{"compound": "InSbSeTe2", "system": "neutral Te vacancy (next to 3 In) in a sheet, 35 atoms/cell", "method": "HSE06 hybrid DFT", "remark": "doubtful", "valence band maximum below the vacuum level [eV]": 4.71}